Computed values

Compound & Case & Method & Remark & Maximum displacement of oxygen atoms from their ideal sites [Å] \\
\hline
(Al, Mo) co-doped rutile TiO$_2$ with 2 Al and 1 Mo on Ti sites in 16 formula units & lowest-energy config. found, stress = 0, SG Cm & r2SCAN+rVV10 & not checked against measurements & 0.08 \\